P on In's site near the interface of Al2O3 on In-terminated InP(001), 0.4 Å into the InP from interface 1, the upper cation-terminated (001) face of InP against Al2O3, at a site bonded to 3 O + 2 P; DFT (r2SCAN) (remark: one site in one model; a metastable level in HSE06; includes a wider rearrangement of the stack; the same calculation in HSE06 missed its lab check); transition level above valence band of InP (+2/+1): 0.92 eV
monoclinic HfO2 (P2_1/c, no. 14), complex formed by Nb substituting for Hf and Y substituting for Hf, charge -1, spin 1/2, about C1 symmetry, nucleus: Nb with 7 O at 2.00 to 2.26 Å, part of the defect and with the most spin; r²SCAN on HSE06 geometries; net spin on the atom (in its Voronoi cell): 0.739 electrons
zinc blende Al0.67Sc0.33N with Zn on 8.33% of the cation sites and Si on 8.33% of the cation sites, stress-free, one quasi-random Al24Sc16Si4Zn4N48 cell; DFT (LDA) (remark: not checked against measurements); energy relative to the wurtzite phase: 72.5 meV per formula unit
reaction HI* → H* + I* on Rh(111) precovered with 1.9 acac per nm², 1.57 nm² cell, acac: acetylacetonate; harmonic transition-state theory on RPBE//rev-vdW-DF2 (remark: the saddle is mainly another motion than the bond's breaking; the reactant is unbound in this method, so this means little); log10 of the forward rate constant in s⁻¹ (200 °C): 12.2; log10 of the forward rate constant in s⁻¹ (300 °C): 12.3; log10 of the forward rate constant in s⁻¹ (400 °C): 12.4
acetic acid adsorbed on bare amorphous Al2O3, coverage 0.90 per nm², reacted: split into C2H3O2 (on Al) and H (on O), 1 O-H bond opened; ωB97M-V//r²SCAN+rVV10 (remark: not checked against measurements; one small patch, and a learned potential made the glass; other products may be lower); reactive adsorption energy from the gas (negative if exothermic): -2.37 eV
Si(110) with a monolayer of H (one on each outermost Si atom), etch step F2(g) → F (on the site's neighbour Si) + F (on the site's own Si), with the surface's Si-Si parted (the first reaction of F2 near the Si-Si back bond of (*Si)(*SiH)SiF2; once the site has reacted with 1 HF), 1.25 nm² cell; HSE06-D3(BJ)//r²SCAN+rVV10 (remark: r2SCAN+rVV10 missed its lab check on barriers; another bond may react more easily; its electronic state is in doubt; the saddle may be that of another motion); activation barrier (from the adsorbed state): 0.00 eV; transition-state energy (relative to the separated reactants): -0.04 eV; reverse barrier: 7.30 eV; overall barrier (largest rise from any state to a later one): 0.00 eV
gaseous InHI2, name: hydridodiiodoindium; binary-encounter-Bethe (BEB) theory on G0W0 levels//ωB97X-D3(BJ) (remark: this method missed its lab check); peak total electron-impact ionization cross section: 15.6 Å²
ZnO, complex formed by Ag substituting for Zn and Li substituting for Zn, charge -1, spin 1/2, about Cs symmetry, nucleus: Zn with 4 O at 1.92 to 1.98 Å, 3.21 Å from the atom with the most spin, mean of 2 alike; r²SCAN on HSE06 geometries; quadrupole coupling eQVzz/h of ⁶⁷Zn: -7.05 MHz; net spin on the atom (in its Voronoi cell): 0.003 electrons
initially clean Ir(100) after adsorption of 27.2 F atoms per nm², reaction F(g) → F(surface), 1.18 nm² cell; RPBE//r²SCAN+rVV10 (remark: r2SCAN+rVV10 missed its lab check; a rebuilt layer, which a real surface needn't reach); mean reaction energy (from zero up to this coverage): -2.73 eV
NH2/NH-terminated β-Si3N4(0001) (6.0 NH2/nm², 6.0 NH/nm²), etch step (*N)2(*NH)SiCl + HF(g) → (*N)2SiClF···*NH2 (HF adding across the Si-N back bond (to *NH)), 1.50 nm² cell; r²SCAN+rVV10 (remark: this method missed its lab check on barriers; a higher saddle may lie on the way); activation barrier (from the adsorbed state): 1.56 eV
cubic BN (F-43m, no. 216), complex formed by Mg substituting for B and a N vacancy, charge +1, spin 1/2, about C3v symmetry, nucleus: N with 4 B at 1.48 to 1.61 Å, 1.48 Å from the atom with the most spin, mean of 3 alike; DD-PBE0 on HSE06 geometries; isotropic ¹⁴N hyperfine coupling a: 0.22 MHz; axial ¹⁴N hyperfine coupling b (A∥ = a + 2b): 1.39 MHz; quadrupole coupling eQVzz/h of ¹⁴N: -0.50 MHz; net spin on the atom (in its Voronoi cell): 0.020 electrons
isolated Au adatom on W(211); transition-state theory on RPBE with PBEsol's prefactor (remark: the same calculation in r2SCAN+rVV10 missed its lab check on barriers); rate per path of hopping in the second easiest direction (25 °C): 3.9e+07 s⁻¹; rate per path of hopping in the second easiest direction (100 °C): 2.8e+08 s⁻¹; rate per path of hopping in the second easiest direction (250 °C): 2.7e+09 s⁻¹; rate per path of hopping in the second easiest direction (400 °C): 9.5e+09 s⁻¹
interstitial F in amorphous InGaZnO4 of low density (5.24 g/cm³); DD-PBE0 (remark: a learned potential made the glass; not checked against measurements; a lower hop is often missed; one hop doesn't show how mobile it is); standard deviation over sites of the lowest single-hop barrier (charge -1, F moves to another place): 0.51 eV
SiHCl3* → SiCl3* + H* on C-precovered, Si-terminated Mo3Si(110) (8.9 C/nm²), 1.35 nm² cell; optB88-vdW//rev-vdW-DF2 (remark: the same calculation in rev-vdW-DF2 missed its lab check on clean surfaces' barriers; the surface itself rearranges; may include a further rebuilding of the surface; it binds differently on the clean surface; the clean surface's value is doubtful); energy of the transition state less that on the clean surface, both relative to the gas: 0.58 eV
amorphous In3GaZn2O8 capped with amorphous Al2O3, O atom (bonded to 1 N at 1.54 Å and 2 Al at 1.79 to 1.80 Å; bonded to the added N; 4.3 Å into the amorphous Al2O3 from the interface) at an O vacancy with added N (charge +1; 5.2 Å into the amorphous Al2O3 from the interface) in a stack; PBEsol ΔSCF on HSE06 geometries (remark: atoms' shifts narrowly missed their lab check; one small model of the interface; includes a wider rearrangement of the stack; a final state kept from drawing electrons into an empty level); core-level O 1s binding-energy shift (relative to the mean line inside the amorphous Al2O3 without the defect): 1.32 eV; initial-state part of the O 1s shift (relative to the mean line inside the amorphous Al2O3 without the defect): 1.69 eV; final-state (screening) part of the O 1s shift (relative to the mean line inside the amorphous Al2O3 without the defect): -0.37 eV
atomic H adsorbed on Ru/Si-terminated CsCl-type RuSi(110) precovered with 3.1 PF3 per nm², 0.97 nm² cell; rev-vdW-DF2 (remark: this method missed its lab check on clean surfaces); formation energy (against H2(g)): -0.23 eV; change in adsorption energy from the clean surface (positive if weaker): -0.01 eV
GaN (P63mc), interstitial H at the perfect basal screw dislocation, Burgers vector 1/3⟨11-20⟩, line along ⟨11-20⟩, core structure: shuffle set, in the middle of a six-membered ring, one defect per 12.7 Å of line; DFT (r2SCAN); distance from H to its nearest atom (at the core, charge +1): 1.02 Å; Löwdin charge of H (at the core, charge +1): 0.27 e; distance of its best site from the core's centre (charge +1): 1.5 Å; excess Voronoi volume of its best site in the clean core (charge +1): 1.4 %
first transition state in the aqueous cleavage of the Si-O bond of Si(CH3)(OH)2-OH (a cluster model of a low-k organosilicate) by acid hydrolysis with H3O⁺, 3 further explicit waters, etchant at 1 mol/L, associative path; at this point: Si-O forms and H transfer; B3LYP-D4/C-PCM; Si-O distance (bond to the leaving group): 1.773 Å; magnitude of the imaginary frequency: 277 cm-1; Si-O distance (forming bond): 2.273 Å; angle between the forming bond and the bond to the leaving group: 175 degrees
α-cristobalite SiO2(101) with 4.9 single silanols per nm², band of the O-H stretch of weakly hydrogen-bonded OH bonded to Si (2 modes per cell) at the reacting site after the step O-H* + SiMe3(NMe2) → O-SiMe3* + HNMe2, 1.6 nm² cell; DFT (PBEsol) (remark: such values missed their lab check in r2SCAN+rVV10; the product may have lower forms); harmonic wavenumber (intensity-weighted mean): 3612 cm-1
diffusion of the interstitial H along the coincidence interface of tetragonal MoSi2(110) with Ru(0001), matched at 7:19 surface cells, rotated by 4.2°, Ru strained by 1.6% and 1.3%; DFT (r2SCAN) (remark: this method missed its lab check; an idealized interface); migration barrier (along [-111]): 0.47 eV; migration barrier (in the plane, perpendicular to [-111]): 0.47 eV; migration barrier in the easiest direction minus the bulk's: 0.11 eV; migration barrier in the easiest direction minus the bulk's, plus the segregation energy: -0.89 eV
Bi at an Ti site in a-TiB2, mean over sites; RPBE on r²SCAN geometries (remark: not checked against measurements; a learned potential made the glass; some hops differ from the host atom's; only 2 sites gave a value; sites were chosen for an easy hop of the host's atom); activation energy of the vacancy hop relative to Ti's own (barrier difference less binding): -0.86 eV
bare (001)-oriented monoclinic ZrO2 surface, ordered monolayer of the amine C4H11N (R-NH2 → RNH2*, R = butyl), 3.73 molecules per nm², 1 per cell; rev-vdW-DF2 (remark: this kind of calculation missed its lab check); monolayer thickness (from the uncoated surface's top atom to the molecules', not counting H): 3.9 Å
C2H4(ads) on NiAl(100) with Al termination; detailed balance with unit sticking on r²SCAN+rVV10//rev-vdW-DF2 (remark: the same calculation in rev-vdW-DF2 missed its lab check on binding energies); log10 of the desorption rate constant in s⁻¹ (200 °C): -3.6; log10 of the desorption rate constant in s⁻¹ (300 °C): -0.2; log10 of the desorption rate constant in s⁻¹ (400 °C): 2.2
Sb_Si point defect near the Si4O5N2/Si(001) interface, 1.2 Å into the amorphous Si4O5N2 from interface 2, at a site bonded to 1 N + 3 O, Fermi level at the VBM of Si, against rhombohedral Sb and Si; hybrid DFT (HSE06) (remark: one site in one model; not checked against measurements); formation energy (charge -1): 6.06 eV